{"formula": "Ti2NbVSi4", "sg": "Pmmm", "case": "-4.5% biaxial strain in the (010) plane", "xc": "hybrid DFT (HSE06)", "near-Fermi-level density of states (DOS, window half-width ≈ 0.2 eV) [states/eV per atom]": 0.317}
{"formula": "hcp cadmium metal", "sg": "P6_3/mmc", "case": "at 3 GPa", "xc": "rSCAN", "near-Fermi-level density of states (DOS, window half-width ≈ 0.2 eV) [states/eV per atom]": 0.246}
{"formula": "LiPt2", "sg": "Fd-3m", "xc": "DFT (PBEsol)", "remark": "doubtful", "near-Fermi-level density of states (DOS, window half-width ≈ 0.2 eV) [states/eV per atom]": 0.384}
{"formula": "B1 zinc(II) selenide", "xc": "hybrid DFT (HSE06)", "near-Fermi-level density of states (DOS, window half-width ≈ 0.2 eV) [states/eV per atom]": 0.137}
{"formula": "Zr2PbB", "sg": "R-3m", "case": "on the lattice of Zr2GaB", "xc": "r2SCAN+rVV10", "near-Fermi-level density of states (DOS, window half-width ≈ 0.2 eV) [states/eV per atom]": 0.331}
{"formula": "TiCo2Al5", "sg": "I4/mmm", "xc": "r2SCAN+rVV10", "near-Fermi-level density of states (DOS, window half-width ≈ 0.2 eV) [states/eV per atom]": 0.445}
{"formula": "Ba2AuCuP2", "sg": "P-6m2", "case": "at 6 GPa", "xc": "DFT (LDA)", "near-Fermi-level density of states (DOS, window half-width ≈ 0.2 eV) [states/eV per atom]": 0.164}
{"formula": "Zr2IrNi3Si4", "sg": "P-4m2", "case": "+1% biaxial strain in the (001) plane", "xc": "hybrid DFT (HSE06)", "near-Fermi-level density of states (DOS, window half-width ≈ 0.2 eV) [states/eV per atom]": 0.203}
{"formula": "Sc4BiTe2Se", "sg": "I4/mmm", "xc": "vdW-DF", "near-Fermi-level density of states (DOS, window half-width ≈ 0.2 eV) [states/eV per atom]": 0.608}
{"formula": "Pt7Sn", "sg": "Fm-3m", "xc": "OFR2", "near-Fermi-level density of states (DOS, window half-width ≈ 0.2 eV) [states/eV per atom]": 1.104}
{"formula": "Ag4Co", "sg": "Ibam", "xc": "hybrid DFT (HSE06)", "near-Fermi-level density of states (DOS, window half-width ≈ 0.2 eV) [states/eV per atom]": 0.268, "spin polarization near the Fermi level [%]": -7.77, "maximum site-projected spin moment [μB]": 2.180}
{"formula": "AuPd2In2", "sg": "I4mm", "case": "on the lattice of AuCu2In2", "xc": "DFT (LDA)", "near-Fermi-level density of states (DOS, window half-width ≈ 0.2 eV) [states/eV per atom]": 0.427}